First-principles data

Compound & Case & Method & Remark & Specific resistance added to the clean boundary's [fΩ m²] & Specific resistance [fΩ m²] & Mean electron reflection probability [%] & Landauer conductance per area [×10¹⁵ S/m²] \\
\hline
solute Si at the Σ11 (113) [1-10] symmetric tilt boundary of a bcc W bicrystal & substitutional at W site, 3.0 solute atoms/nm² & r2SCAN + Landauer transport & this method missed its lab check on pure metals' clean boundaries; the functionals differ widely on the added resistance; may not be converged & 0.33 & 1.67 & 58.9 & 0.3522 \\
Ru solute at the Σ17(410)[001] STGB in fcc Cu & substitutional at Cu site, 1.26 solute atoms/nm² & r2SCAN + Landauer transport & this method missed its lab check on pure metals' clean boundaries; what a magnetic solute adds depends strongly on the functional; the functionals differ on the solute's moment; may not be converged & 0.121 & 0.250 & 22.1 & 0.8836 \\